DFT results

- La₃NaSe₃Si (I4₁32): DFT (r2SCAN) calculated density 4.98 g cm⁻³, decomposition energy ΔE_d (compound minus competing phases) 27 meV atom⁻¹, cohesive energy E_c 4.93 eV atom⁻¹
- Hf₃Mg₄N₈Sc (P-4m2): DFT (r2SCAN) calculated density 7.40 g cm⁻³, decomposition energy ΔE_d (compound minus competing phases) 60 meV atom⁻¹, cohesive energy E_c 5.86 eV atom⁻¹, electronic density of states at the Fermi level N(E_F) 0.29 per eV per atom
- O₁₀Ta₃Tl₃ (I4₁/amd): DFT (r2SCAN) calculated density 9.76 g cm⁻³, decomposition energy ΔE_d (compound minus competing phases) -14 meV atom⁻¹, cohesive energy E_c 6.03 eV atom⁻¹
- zirconium(IV) nitride (Zr₃N₄) (R-3m): DFT (PBEsol) calculated density 6.50 g cm⁻³, decomposition energy ΔE_d (compound minus competing phases) 44 meV atom⁻¹; vs measured: Zr3N4 (cubic (c-Zr3N4), I-43d): density 7.15 g/cm³
- AlGe₈ (C2/m): DFT (r2SCAN) calculated density 4.94 g cm⁻³, cohesive energy E_c 3.82 eV atom⁻¹, electronic density of states at the Fermi level N(E_F) 0.026 per eV per atom
- FNaO₄Sr₄ (I4/m): DFT (PBEsol) calculated density 4.62 g cm⁻³
- Li2Y14SnSi15 (Pmm2): DFT (r2SCAN) calculated density 4.27 g cm⁻³, decomposition energy ΔE_d (compound minus competing phases) 43 meV atom⁻¹, cohesive energy E_c 4.98 eV atom⁻¹, electronic density of states at the Fermi level N(E_F) 0.45 per eV per atom
- O₆RbW₂ (Cmmm): hybrid DFT (HSE06) calculated density 6.87 g cm⁻³, decomposition energy ΔE_d (compound minus competing phases) 50 meV atom⁻¹
- AgCuNa₄Sb₂ (Pmma): r2SCAN+rVV10 calculated density 4.24 g cm⁻³, decomposition energy ΔE_d (compound minus competing phases) 23 meV atom⁻¹, cohesive energy E_c 2.56 eV atom⁻¹
- Lu2Cr3O12 (Pbcn): DFT (r2SCAN) calculated density 3.84 g cm⁻³, decomposition energy ΔE_d (compound minus competing phases) -87 meV atom⁻¹, cohesive energy E_c 5.59 eV atom⁻¹
- PdPtHf15Ti7O48 (Cmm2): r2SCANh calculated density 8.05 g cm⁻³
- Al₄C₄Hf (P-3m1): DFT (r2SCAN) calculated density 5.30 g cm⁻³, decomposition energy ΔE_d (compound minus competing phases) 15 meV atom⁻¹, cohesive energy E_c 6.11 eV atom⁻¹